{"formula": "Ga₂AlP₂As", "sg": "Cm", "xc": "DFT-LDA", "harmonic average of the effective mass of holes over crystal directions [m_e]": 0.202}
{"formula": "NaLiTaNbO₆", "sg": "R3", "xc": "rSCAN", "remark": "doubtful: it includes the strain energy of another functional's geometry", "mixing enthalpy with respect to R3 NaLiTa₂O₆ and R3 NaLiNb₂O₆ [meV/atom]": 1.861}
{"formula": "TiWSi4", "sg": "F222", "case": "neutral Si vacancy (next to 9 Si, 3 Ti and 2 W), 36-atom cell, from the pure elements", "xc": "DFT (PBEsol)", "formation energy E_f [eV]": 1.72}
{"formula": "AuCd₃", "sg": "Pm3̄m", "case": "(111) face, 7.4 Å film", "xc": "revPBE", "remark": "doubtful", "DOS near E_F (about ±0.2 eV) [states/eV per atom]": 0.302}
{"formula": "Cu₂In₂HfSnO₈", "sg": "Imm2", "xc": "rSCAN", "remark": "doubtful: it includes the strain energy of another functional's geometry", "mixing enthalpy with respect to Imma CuInSnO₄ and Imma CuInHfO₄ [meV/atom]": 56.69}
{"formula": "ordered AlSe₀.₇₅S₀.₂₅", "sg": "P3m1", "case": "cadmium incorporated on the aluminum sublattice (site 1 of 4), 1 in 16", "xc": "PBE+D3(BJ)", "remark": "doubtful: the moment doesn't fit the electron count, so bands are partly filled on this k-mesh", "total spin moment per cell [Bohr magnetons]": 0.559, "largest local magnetic moment (spin contribution) [Bohr magnetons]": 0.040}
{"formula": "YScAlN₃", "sg": "P1", "xc": "r2SCAN meta-GGA", "unit-cell edge length a [Å]": 3.184, "lattice parameter b [Å]": 5.529, "lattice parameter c [Å]": 8.405}
{"formula": "Cu₂InGaO₄", "sg": "P3̄m1", "xc": "DFT (PBEsol)", "remark": "doubtful", "static dielectric constant": 10.0}
{"formula": "Cr₃TaCN₃", "sg": "P3m1", "case": "silicon incorporated on the carbon sublattice, 1 in 4", "xc": "DFT-LDA", "energy of substitution [eV]": 2.54}
{"formula": "ZrSnGe₂O₈", "sg": "C222", "xc": "rigid-ion Morse (force field)", "VRH shear modulus G [GPa]": 81.40, "aggregate Young's modulus Y (VRH) [GPa]": 216.0, "frequency of the highest optical mode at Γ in the computed cell [cm^-1]": 974.0, "mixing enthalpy with respect to I4̄m2 SnGeO₄ and I4̄m2 ZrGeO₄ [meV/atom]": -1.401, "Poisson's ratio (Voigt–Reuss–Hill average)": 0.327, "v_L (polycrystal) [km s⁻¹]": 7.532}
{"formula": "In₂GaAs₃", "sg": "I4̄m2", "case": "(100) face, 8.4 Å film", "xc": "SCAN", "electron affinity χ [eV]": 3.97}
{"formula": "Cu4Al3", "sg": "R-3m", "case": "(11-20) surface, 4.0 Å film", "xc": "DFT (PBEsol)", "DOS near E_F (about ±0.2 eV) [states/eV per atom]": 0.349}
{"formula": "Y2PtPdBi2", "sg": "R3m", "case": "(11-20) surface, 7.0 Å film", "xc": "DFT (PBE)", "theoretical band gap E_g [eV]": 0.00}
{"formula": "ordered Zr₀.₅Ti₀.₅N", "sg": "R3̄m", "case": "(101̄0) face, 5.3 Å film", "xc": "optB86b-vdW", "DOS near E_F (about ±0.2 eV) [states/eV per atom]": 0.573}
{"formula": "ZrSi₂N₄", "sg": "P2₁/m", "xc": "PBE0@PBE", "theoretical band gap E_g [eV]": 3.97}
{"formula": "FeSb", "sg": "P6₃/mmc", "case": "(112̄0) face, 6.0 Å film", "xc": "DFT (PBEsol)", "remark": "doubtful: it includes the strain energy of another functional's geometry", "surface energy σ [J/m²]": 1.61}